{"formula": "gaseous GaMe3(NHMe2)", "case": "name: (dimethylamine)trimethylgallium", "xc": "binary-encounter-Bethe (BEB) theory on G0W0 levels//ωB97X-D3(BJ)", "remark": "not checked against measurements", "total electron-impact ionization cross section at 70 eV [Å²]": 22.1, "total electron-impact ionization cross section at 100 eV [Å²]": 21.5, "total electron-impact ionization cross section at 200 eV [Å²]": 17.2, "total electron-impact ionization cross section at 500 eV [Å²]": 10.3, "total electron-impact ionization cross section at 1000 eV [Å²]": 6.34}
{"formula": "gaseous ZrCl3(StBu)", "case": "name: (tert-butanethiolato)trichlorozirconium", "xc": "binary-encounter-Bethe (BEB) theory on G0W0 levels//ωB97X-D3(BJ)", "remark": "not checked against measurements", "total electron-impact ionization cross section at 70 eV [Å²]": 29.8, "total electron-impact ionization cross section at 100 eV [Å²]": 28.5, "total electron-impact ionization cross section at 200 eV [Å²]": 22.1, "total electron-impact ionization cross section at 500 eV [Å²]": 12.7, "total electron-impact ionization cross section at 1000 eV [Å²]": 7.61}